{"compound": "β-Al0.25Ga1.75O3/β-Al0.5In0.25Ga1.25O3 heterojunction on β-Al0.25Ga1.75O3(010)", "method": "a dielectric-dependent hybrid + spin-orbit coupling", "conduction band offset (β-Al0.5In0.25Ga1.25O3 relative to β-Al0.25Ga1.75O3) [eV]": -0.017, "theoretical band gap of β-Al0.25Ga1.75O3 [eV]": 5.310, "theoretical band gap of β-Al0.5In0.25Ga1.25O3 [eV]": 5.194}
{"compound": "Mg(0001)/C54-structured TiSi2(001) interface", "method": "r2SCAN+rVV10", "separation between the metal and substrate slabs [angstrom]": 2.40}
{"compound": "MgSiAs2(101)/ZnGeAs2(101) interface, coincidence cell 3", "method": "r2SCAN+rVV10", "remark": "not checked against measurements", "valence band offset (MgSiAs2 relative to ZnGeAs2) [eV]": -0.59, "conduction band offset (MgSiAs2 relative to ZnGeAs2) [eV]": 0.26}
{"compound": "R-3 MgTiO3(10-14) on F-43m InP(110)", "method": "r2SCAN+rVV10 with HSE06 band edges", "valence band offset (MgTiO3 relative to InP) [eV]": -3.28, "conduction band offset (MgTiO3 relative to InP) [eV]": 0.61}
{"compound": "AgNbO3/KNb0.5Sb0.5O3 heterojunction on SrTiO3(001)", "method": "a dielectric-dependent hybrid + spin-orbit coupling", "remark": "this method failed a lab check: barrier for electrons", "conduction band offset (KNb0.5Sb0.5O3 relative to AgNbO3) [eV]": 1.393}
{"compound": "B0.8Al0.2O1.5/GaN interface", "method": "r2SCAN with hybrid band edges", "remark": "a learned potential made the glass", "valence band offset (barrier for holes) [eV]": 1.714}
{"compound": "TiSe2/1L-Sb2Te3 junction", "method": "r2SCAN+rVV10 with HSE06 band edges", "remark": "this method failed a lab check: a barrier's change between two contacts, against spectra", "electron Schottky barrier [eV]": 0.534, "hole Schottky barrier [eV]": 0.20}
{"compound": "EuSi2 contact to Cd2SeTe(001)", "method": "r2SCAN with HSE06 band edges", "remark": "this method failed a lab check: a barrier's change between two contacts on one III–V crystal; this method failed a lab check: a barrier's change between two nitrides or other such compounds on Si or Ge", "electron Schottky barrier [eV]": -0.49, "hole Schottky barrier [eV]": 1.59}
{"compound": "Ru(0001)/α-cristobalite-structured SiO2(001) interface", "method": "r2SCAN+rVV10", "separation between the metal and substrate slabs [angstrom]": 1.85}
{"compound": "In0.1875Al0.625Ga0.1875As0.5P0.5/Ge heterojunction on Ge(110)", "method": "HSE06 + spin-orbit coupling", "valence band offset (In0.1875Al0.625Ga0.1875As0.5P0.5 relative to Ge) [eV]": -1.237, "theoretical band gap of In0.1875Al0.625Ga0.1875As0.5P0.5 [eV]": 2.035, "theoretical band gap of Ge [eV]": 0.716}
{"compound": "CoB(110)/SrHBr(001)", "method": "r2SCAN+rVV10", "remark": "this method failed a lab check: work of separation", "work of separation per unit area [J/m²]": 0.48}
{"compound": "Pa-3 MgTe2(100) on Pnnm OsSb2(101)", "method": "r2SCAN+rVV10", "work of separation per unit area [J/m²]": 1.04, "minimum atom–atom distance between film and substrate [angstrom]": 2.67, "dipole-induced potential shift at the interface [eV]": -0.07}
{"compound": "Al in place of Si at the interface of SiO2 on Si(001), graded model", "system": "1.69×10¹⁴ per cm²", "method": "HSE06", "remark": "an idealized interface; this method failed its lab check", "energy change on moving the impurity from bulk silicon to the interface [eV]": -0.88}
{"compound": "YPt3 contact to Si(111)", "method": "r2SCAN", "interfacial energy [J/m²]": 0.12}
{"compound": "Sb2AsS2(20-1)/Sr2Ta2O7(010)", "method": "r2SCAN+rVV10", "work of separation per unit area [J/m²]": 0.51, "minimum atom–atom distance between film and substrate [angstrom]": 2.99, "dipole-induced potential shift at the interface [eV]": -0.49}
{"compound": "NdRhO3(100)/RbYS2(10-11) interface", "method": "r2SCAN+rVV10 with HSE06 band edges", "remark": "4f levels left out", "valence band offset (NdRhO3 relative to RbYS2) [eV]": 0.47, "conduction band offset (NdRhO3 relative to RbYS2) [eV]": -0.49}